Simulation summary

HgZnS2 (space group P3m1), (11-20) surface, 7.9 Å film / PBEsol+D3(BJ) / electron affinity 4.4 eV
MoS2Se2W (space group Cm), 2D form, 1-layer / DFT-LDA / energy of formation -0.8 eV/atom
ScAlO3 (space group R-3) / DFT-LDA / energy of formation -3.7 eV/atom
ordered CoGe0.125Si0.875 (space group R3), Ru_Co (site 3 of 4), with 12.5% ruthenium / DFT (PBE) (remark: doubtful: the moment doesn't fit the electron count, so bands are partly filled on this k-mesh) / net spin moment of the cell 0.832 μB / largest spin moment on one atom 0.190 μB
ordered Si0.125Ge0.875 (space group P-43m) / DFT-LDA / volume 22 Å³/atom
AlGa2In3Se6, 2D form / HSE06@PBE (remark: doubtful) / ionization energy 6.4 eV
W2MoTeS2Se3, sheet / DFT (PBEsol) / energy of mixing from W2MoS3Se3 and W2MoTe3Se3 as such sheets 8.719 meV/atom
Ge2HfO8Zr (space group I-4m2) / MACE-MPA-0 (machine-learned potential) / shear modulus (Hill average) 76.74 GPa / Young's modulus (Hill average) 203.4 GPa / elastic constant C11 329.7 GPa / elastic constant C12 75.80 GPa / elastic constant C13 137.7 GPa / elastic constant C33 415.1 GPa